Cd5MgS6 (space group C2/m)
functional: HSE06
calculated band gap E_g: 1.43 eV

In2Se (space group P-3m1), -1.5% biaxial strain in the (11-20) plane
functional: HSE06
calculated band gap E_g: 0.00 eV